Simulation summary

The 121Sb Mössbauer spectrum of paraelectric SbSI in Pnma was studied in r2SCAN+rVV10, where its Sb Mössbauer isomer shift with respect to InSb equals -6.40 mm/s, its antimony nuclear quadrupole coupling e²Qq equals 8.78 mm/s, its principal component of the electric field gradient at the antimony site equals -20.0 ×10²¹ V/m² and its η of the EFG at Sb equals 0.10.